Simulation summary

compound & symmetry & method & remark & result \\
\hline
Mo3B2 & Immm & r2SCAN meta-GGA & elastically unstable & stiffness matrix element C$_{11}$ 523 GPa; stiffness matrix element C$_{12}$ 192 GPa; stiffness matrix element C$_{13}$ 217 GPa; stiffness matrix element C$_{22}$ 567 GPa; stiffness matrix element C$_{23}$ 166 GPa; stiffness matrix element C$_{33}$ 466 GPa \\
Pd$_{4}$Au$_{5}$ & I4/mmm & r2SCAN meta-GGA & - & stiffness matrix element C$_{11}$ 229 GPa; stiffness matrix element C$_{12}$ 122 GPa; stiffness matrix element C$_{13}$ 154 GPa; stiffness matrix element C$_{33}$ 199 GPa; stiffness matrix element C$_{44}$ 62.1 GPa; stiffness matrix element C$_{66}$ 24.4 GPa \\
La2MgAu3Zn4 & P-4m2 & r2SCAN meta-GGA & - & stiffness matrix element C$_{11}$ 96.5 GPa; stiffness matrix element C$_{12}$ 71.4 GPa; stiffness matrix element C$_{13}$ 75.8 GPa; stiffness matrix element C$_{33}$ 108 GPa; stiffness matrix element C$_{44}$ 35.2 GPa; stiffness matrix element C$_{66}$ 17.8 GPa \\
Mg2HfSnN4 & P2/m & r2SCAN meta-GGA & - & stiffness matrix element C$_{44}$ 107 GPa; stiffness matrix element C$_{55}$ 106 GPa; stiffness matrix element C$_{66}$ 149 GPa; stiffness matrix element C$_{15}$ 37.8 GPa; stiffness matrix element C$_{25}$ -40.0 GPa; stiffness matrix element C$_{35}$ 0.1 GPa \\
PrNiGa & Pnma & r2SCAN meta-GGA & - & stiffness matrix element C$_{11}$ 145 GPa; stiffness matrix element C$_{12}$ 43.7 GPa; stiffness matrix element C$_{13}$ 73.2 GPa; stiffness matrix element C$_{22}$ 137 GPa; stiffness matrix element C$_{23}$ 57.6 GPa; stiffness matrix element C$_{33}$ 114 GPa \\
ZrGa & Cmcm & r2SCAN meta-GGA & - & stiffness matrix element C$_{11}$ 177 GPa; stiffness matrix element C$_{12}$ 69.1 GPa; stiffness matrix element C$_{13}$ 100 GPa; stiffness matrix element C$_{22}$ 281 GPa; stiffness matrix element C$_{23}$ 47.1 GPa; stiffness matrix element C$_{33}$ 215 GPa \\
Sc$_{6}$SiP$_{2}$Te$_{3}$ & C2/m & r2SCAN meta-GGA & - & stiffness matrix element C$_{11}$ 172 GPa; stiffness matrix element C$_{12}$ 31.2 GPa; stiffness matrix element C$_{13}$ 37.7 GPa; stiffness matrix element C$_{22}$ 148 GPa; stiffness matrix element C$_{23}$ 59.9 GPa; stiffness matrix element C$_{33}$ 142 GPa \\
Rh$_{2}$TiSi & I4/mmm & r2SCAN meta-GGA & - & stiffness matrix element C$_{11}$ 294 GPa; stiffness matrix element C$_{12}$ 247 GPa; stiffness matrix element C$_{13}$ 172 GPa; stiffness matrix element C$_{33}$ 363 GPa; stiffness matrix element C$_{44}$ 64.6 GPa; stiffness matrix element C$_{66}$ 191 GPa \\
PdAuZn & I4mm & r2SCAN meta-GGA & - & stiffness matrix element C$_{11}$ 162 GPa; stiffness matrix element C$_{12}$ 153 GPa; stiffness matrix element C$_{13}$ 145 GPa; stiffness matrix element C$_{33}$ 169 GPa; stiffness matrix element C$_{44}$ 67.4 GPa; stiffness matrix element C$_{66}$ 53.7 GPa \\
KTiF$_{4}$ & Pnma & r2SCAN+U & - & stiffness matrix element C$_{11}$ 49.5 GPa; stiffness matrix element C$_{12}$ 23.2 GPa; stiffness matrix element C$_{13}$ 21.4 GPa; stiffness matrix element C$_{22}$ 105 GPa; stiffness matrix element C$_{23}$ -3.4 GPa; stiffness matrix element C$_{33}$ 91.8 GPa \\
chromium tetraphosphide (CrP$_{4}$) & C2/c & r2SCAN meta-GGA & - & stiffness matrix element C$_{11}$ 299 GPa; stiffness matrix element C$_{12}$ 72.4 GPa; stiffness matrix element C$_{13}$ 24.2 GPa; stiffness matrix element C$_{22}$ 256 GPa; stiffness matrix element C$_{23}$ -6.9 GPa; stiffness matrix element C$_{33}$ 200 GPa \\
Ti$_{6}$Al$_{7}$ & R$\bar{3}$m & r2SCAN meta-GGA & - & stiffness matrix element C$_{11}$ 258 GPa; stiffness matrix element C$_{12}$ 40.0 GPa; stiffness matrix element C$_{13}$ 56.3 GPa; stiffness matrix element C$_{33}$ 217 GPa; stiffness matrix element C$_{44}$ 92.8 GPa; stiffness matrix element C$_{14}$ -5.0 GPa \\